First-principles data

compound	system	method	remark	carbon 1s ionisation energy referred to the adsorbate-free surface's vacuum level after calibration against a single measured line [eV]
amorphous SiO₂ surface with OH at an areal density of 4.1 nm⁻²	C atom (in a molecule with no bond to the surface; bonded to 3 H and Hf; C-Hf 2.27 Å) of intact adsorbed HfCp2Me2, adsorbed at an areal density of 0.69/nm²	PBEsol ΔSCF on r²SCAN+rVV10 geometries	its lab check passed, but had no case like this; one small patch, and a learned potential made the glass; the surface is metastable, as it has a lower form	288.69